Computed values

According to WC, ordered ZnSe0.5Te0.5 [#59] (remark: doubtful: it includes the strain energy of another functional's geometry) has a ΔHf of -0.28 eV atom⁻¹.

At the HSE06 hybrid DFT level, ordered Hg0.2Zn0.4Cd0.4S0.2Te0.8 [#1] (P1 order with 50% unlike pairs) shows a ΔHf of -0.55 eV atom⁻¹.

At the DFT (PBEsol) level, SnGeSe4 [P-42c] shows a ΔHf of -0.24 eV atom⁻¹.

At the r2SCAN meta-GGA level, Ti3Co4Ag [#156] (remark: doubtful: it includes the strain energy of another functional's geometry) shows a ΔHf of 0.21 eV atom⁻¹.